compound, system, theory, remark, result
amorphous In-Zn-O with In:Zn = 1:1, "In atom (with a share of the trapped electrons; neighbours O at 2.08, 2.12, 2.47 and 2.56 Å; nearest metal Zn at 2.54 Å; 1.86 Å from the defect) at an O vacancy holding one H (charge -1; as H on metal; the missing O was bonded to 1 In and 2 Zn; nearest metals Zn at 1.7 Å, In at 1.9 Å, Zn at 2.0 Å, Zn at 3.1 Å and Zn at 3.4 Å)", LAK ΔSCF on r²SCAN geometries, "not checked against measurements; a learned potential made the glass; it may ionize in a larger cell; metals trap two of the electrons, and in HSE06 such forms are almost never as stable as charge +1; without the cell's charged background, about 0.2 eV higher per unit of positive charge", In 3d core-level shift (CLS) from the mean In binding energy in the pristine film -0.75 eV
amorphous In-Ga-Zn-O (In:Ga:Zn = 3:2:1), "In atom (with a share of the trapped electrons; neighbours O at 2.12, 2.12, 2.17 and 2.45 Å; nearest metal In at 2.90 Å; 1.69 Å from the defect) at an O vacancy with one H 2.8 Å away (charge -1; as H on metal; the missing O was bonded to 4 In; the metals nearest to the vacant site are In at 1.7 Å, In at 2.0 Å, In at 2.2 Å, In at 2.4 Å and Ga at 3.4 Å)", HSE06 ΔSCF on r²SCAN geometries, "not checked against measurements; a learned potential made the glass; it may ionize in a larger cell; metals trap two of the electrons, and in HSE06 such forms are almost never as stable as charge +1; without the cell's charged background, about 0.2 eV higher per unit of positive charge", In 3d core-level shift (CLS) from the mean In binding energy in the pristine film -0.75 eV
amorphous In-Ga-O with In:Ga = 1:1, "In atom (neighbours O at 2.05, 2.14, 2.20 and 2.42 Å; H at 1.74 Å; nearest metal Ga at 3.24 Å; 1.74 Å from the defect) at an O vacancy with one H 2.1 Å away (charge -1; as H on metal; the missing O was bonded to 2 In and 1 Ga; the metals nearest to the vacant site are Ga at 1.6 Å, In at 2.0 Å, In at 2.2 Å, In at 3.7 Å and Ga at 3.7 Å)", LAK ΔSCF on r²SCAN geometries, "not checked against measurements; a learned potential made the glass; it may ionize in a larger cell; metals trap two of the electrons, and in HSE06 such forms are almost never as stable as charge +1; without the cell's charged background, about 0.2 eV higher per unit of positive charge", In 3d core-level shift (CLS) from the mean In binding energy in the pristine film -0.16 eV
amorphous In-Zn-O with In:Zn = 2:1, "In atom (neighbours O at 2.11, 2.11, 2.18, 2.19 and 2.32 Å; H at 1.97 Å; nearest metal In at 3.22 Å; 1.97 Å from the defect) at an O vacancy holding one H (charge -1; as H on metal; the missing O was bonded to 3 In; nearest metals In at 1.7 Å, In at 2.3 Å, In at 2.5 Å, In at 3.0 Å and In at 3.0 Å)", HSE06 ΔSCF on r²SCAN geometries, "not checked against measurements; a learned potential made the glass; the structure isn't a minimum in HSE06; it may ionize in a larger cell; metals trap two of the electrons, and in HSE06 such forms are almost never as stable as charge +1; without the cell's charged background, about 0.2 eV higher per unit of positive charge", In 3d core-level shift (CLS) from the mean In binding energy in the pristine film 0.03 eV
amorphous SiO2 on amorphous InGaZnO4, In atom (bonded to 4 O at 2.02 to 2.19 Å and 1 N at 2.28 Å; bonded to the added N; 0.1 Å into the amorphous InGaZnO4 from the interface) at an O vacancy with added N (charge +1; 0.3 Å into the amorphous InGaZnO4 from the interface) in a stack, HSE06 ΔSCF, atoms' shifts narrowly missed their lab check; one small model of the interface; includes a wider rearrangement of the stack, In 3d binding energy shift with respect to the same atom without the defect 0.16 eV
amorphous In-Ga-Zn-O (In:Ga:Zn = 2:3:1), "In atom (with a share of the trapped electrons; neighbours O at 2.12, 2.18, 2.21 and 2.23 Å; nearest metal Ga at 2.61 Å; 1.56 Å from the defect) at an O vacancy with one H 4.2 Å away (charge -1; as H on metal; the missing O was bonded to 2 In and 2 Ga; the metals nearest to the vacant site are In at 1.6 Å, Zn at 1.8 Å, Ga at 1.9 Å, Ga at 3.1 Å and Ga at 3.6 Å)", r²SCAN ΔSCF, "not checked against measurements; a learned potential made the glass; it may ionize in a larger cell; metals trap two of the electrons, and in HSE06 such forms are almost never as stable as charge +1; without the cell's charged background, about 0.2 eV higher per unit of positive charge", In 3d core-level shift (CLS) from the mean In binding energy in the pristine film -0.59 eV
non-crystalline Al2O3 layer over a non-crystalline InGaZn4O7 underlayer, In atom (bonded to 4 O at 2.02 to 2.14 Å and 1 F at 2.10 Å; bonded to the added F; 2.7 Å into the amorphous InGaZn4O7 from the interface) at an O vacancy with added F (charge +1; 1.0 Å into the amorphous InGaZn4O7 from the interface) in a stack, PBEsol ΔSCF on HSE06 geometries, atoms' shifts narrowly missed their lab check; one small model of the interface; includes a wider rearrangement of the stack, "In 3d binding energy shift with respect to the same atom without the defect 0.35 eV; initial-state component of the In 3d CLS vs. the same atom in the defect-free cell 0.35 eV; In 3d ΔBE, final-state part (with defect minus without, same atom) 0.00 eV"
amorphous In-Zn-O with In:Zn = 1:5, "In atom (neighbours O at 2.13, 2.14, 2.17, 2.18, 2.19 and 2.23 Å; nearest metal Zn at 2.87 Å), defect-free quenched configuration #3", r²SCAN ΔSCF, not checked against measurements; a learned potential made the glass, In 3d core-level shift (CLS) from the mean In binding energy in the pristine film -0.52 eV
amorphous In-Ga-Zn oxide (In:Ga:Zn = 10:1:1), "In atom (neighbours O at 2.14, 2.25, 2.25, 2.41 and 2.57 Å; H at 1.75 Å; nearest metal Zn at 3.06 Å; 1.75 Å from the defect) at an O vacancy holding one H (charge -1; as H on metal; the missing O was bonded to 4 In; nearest metals In at 2.0 Å, In at 2.5 Å, In at 2.5 Å, Ga at 2.7 Å and In at 3.2 Å)", HSE06 ΔSCF on r²SCAN geometries, "not checked against measurements; a learned potential made the glass; it may ionize in a larger cell; metals trap two of the electrons, and in HSE06 such forms are almost never as stable as charge +1; includes a lasting rearrangement of the glass; without the cell's charged background, about 0.2 eV higher per unit of positive charge", In 3d core-level shift (CLS) from the mean In binding energy in the pristine film 0.10 eV
amorphous In-Zn-O with In:Zn = 5:1, "In atom (with a share of the trapped electrons; neighbours O at 2.13, 2.25, 2.26 and 2.40 Å; nearest metal In at 2.89 Å; 1.94 Å from the defect) at an O vacancy with one H 3.7 Å away (charge -1; as H on metal; the missing O was bonded to 3 In; the metals nearest to the vacant site are In at 1.9 Å, In at 2.0 Å, In at 2.4 Å, In at 2.7 Å and Zn at 4.0 Å)", HSE06 ΔSCF on r²SCAN geometries, "not checked against measurements; a learned potential made the glass; the structure isn't a minimum in HSE06; it may ionize in a larger cell; metals trap two of the electrons, and in HSE06 such forms are almost never as stable as charge +1; without the cell's charged background, about 0.2 eV higher per unit of positive charge", In 3d core-level shift (CLS) from the mean In binding energy in the pristine film -0.47 eV
amorphous In-Ga-Zn-O (In:Ga:Zn = 3:1:2), "In atom (with a share of the trapped electrons; neighbours O at 2.18, 2.25, 2.26, 2.36 and 2.43 Å; nearest metal Zn at 2.84 Å; 1.83 Å from the defect) at an O vacancy (charge 0; the missing O was bonded to 1 In and 2 Zn; nearest metals Zn at 1.7 Å, Zn at 1.8 Å, In at 1.8 Å, In at 3.2 Å and Ga at 3.5 Å)", HSE06 ΔSCF on r²SCAN geometries, not checked against measurements; a learned potential made the glass, In 3d core-level shift (CLS) from the mean In binding energy in the pristine film -0.05 eV
amorphous In-Ga-O with In:Ga = 3:1, "In atom (neighbours O at 2.07, 2.09, 2.27 and 2.31 Å; H at 1.80 Å; nearest metal In at 3.09 Å; 1.8 Å from the defect) at interstitial H (charge -1; as H on metal; nearest metals In at 1.8 Å, In at 2.0 Å, Ga at 2.9 Å, In at 3.1 Å and In at 3.3 Å)", LAK ΔSCF on r²SCAN geometries, "not checked against measurements; a learned potential made the glass; usually not the lowest form at this charge; without the cell's charged background, about 0.2 eV higher per unit of positive charge", In 3d core-level shift (CLS) from the mean In binding energy in the pristine film 0.22 eV
amorphous In-Ga-Zn-O (In:Ga:Zn = 2:1:2), "In atom (with a share of the trapped electrons; neighbours O at 2.02, 2.06 and 2.16 Å; nearest metal Zn at 2.70 Å; 1.62 Å from the defect) at an O vacancy (charge 0; the missing O was bonded to 1 In, 1 Ga and 1 Zn; nearest metals Ga at 1.6 Å, In at 1.6 Å, Zn at 2.0 Å, In at 3.3 Å and Zn at 3.4 Å)", LAK ΔSCF on r²SCAN geometries, not checked against measurements; a learned potential made the glass, In 3d core-level shift (CLS) from the mean In binding energy in the pristine film -0.01 eV
amorphous In-Ga-O with In:Ga = 2:1, "In atom (with a share of the trapped electrons; neighbours O at 2.10, 2.17, 2.27 and 2.37 Å; nearest metal In at 2.97 Å; 1.59 Å from the defect) at an O vacancy with one H 4.1 Å away (charge -1; as H on metal; the missing O was bonded to 1 In and 2 Ga; the metals nearest to the vacant site are In at 1.6 Å, In at 1.6 Å, In at 2.9 Å, In at 3.2 Å and Ga at 3.5 Å)", r²SCAN ΔSCF, "not checked against measurements; a learned potential made the glass; metals trap two of the electrons, and in HSE06 such forms are almost never as stable as charge +1; without the cell's charged background, about 0.2 eV higher per unit of positive charge", In 3d core-level shift (CLS) from the mean In binding energy in the pristine film -0.31 eV
amorphous In-Ga-Zn-O (In:Ga:Zn = 4:2:3), "In atom (with a share of the trapped electrons; neighbours O at 2.12, 2.15 and 2.26 Å; nearest metal Zn at 2.80 Å; 1.91 Å from the defect) at an O vacancy (charge 0; the missing O was bonded to 2 In and 2 Zn; nearest metals Zn at 1.8 Å, In at 1.9 Å, Zn at 2.1 Å, In at 2.4 Å and Ga at 3.4 Å)", LAK ΔSCF on r²SCAN geometries, not checked against measurements; a learned potential made the glass, In 3d core-level shift (CLS) from the mean In binding energy in the pristine film -0.32 eV
amorphous In-Ga-Zn-O (In:Ga:Zn = 1:2:1), "In atom (with a share of the trapped electrons; neighbours O at 2.06, 2.15, 2.33 and 2.64 Å; nearest metal Zn at 2.53 Å; 3.44 Å from the defect) at interstitial H (charge -1; as a hydroxyl; nearest metals Zn at 2.3 Å, Zn at 2.4 Å, Ga at 2.6 Å, Zn at 2.8 Å and Ga at 3.1 Å)", LAK ΔSCF on r²SCAN geometries, "not checked against measurements; a learned potential made the glass; metals trap two of the electrons, and in HSE06 such forms are almost never as stable as charge +1; without the cell's charged background, about 0.2 eV higher per unit of positive charge", In 3d core-level shift (CLS) from the mean In binding energy in the pristine film -0.36 eV